At the phonons at Γ and the response to a field (r2SCAN) level, ZnAs2 [P21/c] (temperature: 900, bands: hse06, carriers: electrons, doping: 19) shows a static permittivity, as AMSET was given it of 12.8 and a polar phonon's effective energy of 22 meV. At the phonons at Γ and the response to a field (r2SCAN+rVV10) level, Ga2Te3 [Cc] (temperature: 600, bands: hse06, carriers: holes, doping: 19) shows a static permittivity, as AMSET was given it of 13.2 and a polar phonon's effective energy of 18 meV. At the phonons at Γ and the response to a field (r2SCAN) level, Ra2HgSn [Fm-3m] (temperature: 600, bands: hse06, carriers: holes, doping: 19) shows a static permittivity, as AMSET was given it of 49.8 and a polar phonon's effective energy of 9 meV. According to phonons at Γ and the response to a field (r2SCAN), MgCu₂GeTe₄ [I4̄2m] (temperature: 900, bands: hse06, carriers: holes, doping: 19) has a static permittivity, as AMSET was given it of 14.2 and a polar phonon's effective energy of 28 meV. According to phonons at Γ and the response to a field (r2SCAN+rVV10), CdMgSb₄ [F222] (temperature: 600, bands: hse06, carriers: electrons, doping: 19) has a static permittivity, as AMSET was given it of 19.7 and a polar phonon's effective energy of 13 meV. According to phonons at Γ and the response to a field (r2SCAN+rVV10), SnGeTe₂ [P2₁/m] has a static permittivity, as AMSET was given it of 30.3 and a polar phonon's effective energy of 17 meV. According to phonons at Γ and the response to a field (r2SCAN+rVV10), WTe₂ [P6₃/mmc] (temperature: 600, bands: hse06, carriers: holes, doping: 19) has a static permittivity, as AMSET was given it of 15.1 and a polar phonon's effective energy of 27 meV. At the phonons at Γ and the response to a field (r2SCAN) level, RhPTe [P2₁3] (temperature: 600, bands: hse06, carriers: electrons, doping: 21) shows a static permittivity, as AMSET was given it of 24.6 and a polar phonon's effective energy of 34 meV. At the phonons at Γ and the response to a field (r2SCAN) level, HfCu₃NaSe₄ [P4̄3m] (temperature: 900, bands: hse06, carriers: electrons, doping: 19) shows a static permittivity, as AMSET was given it of 7.1 and a polar phonon's effective energy of 21 meV. According to phonons at Γ and the response to a field (r2SCAN+rVV10), NbTlSe₃ [P2₁2₁2₁] (temperature: 600, bands: hse06, carriers: electrons, doping: 19) has a static permittivity, as AMSET was given it of 39.8 and a polar phonon's effective energy of 13 meV. According to phonons at Γ and the response to a field (r2SCAN), Y2Bi2O7 [P21] has a static permittivity, as AMSET was given it of 23.1 and a polar phonon's effective energy of 52 meV. According to phonons at Γ and the response to a field (r2SCAN), BiCdTeI3 [P3m1] (temperature: 900, bands: hse06, carriers: electrons, doping: 19) has a static permittivity, as AMSET was given it of 16.7 and a polar phonon's effective energy of 15 meV.